transition-state theory on optB88-vdW//r2SCAN+rVV10 (no better than guessing on published processes) run on bare W(110) versus AlN(0001), with NH2 on three in four of the top Al atoms and NH3 on the rest, initial uptake of tetrakis(dimethylamido)hafnium after the inhibitor (dimethylamino)trimethylsilane (100 Pa; a full layer wherever it stays), precursor at 10 Pa (remark: r2SCAN+rVV10 missed its lab check on sticking probabilities; first steps on ideal surfaces, not a film's selectivity; this approach missed its lab check on selectivity; uptake on W(110) may be too high) finished: log10 of the ratio of the uptake rate on W(110) to that on AlN at 150 °C = -3.9, log10 of the ratio of the uptake rate on W(110) to that on AlN at 250 °C = -3.7, log10 of the ratio of the uptake rate on W(110) to that on AlN at 350 °C = -3.4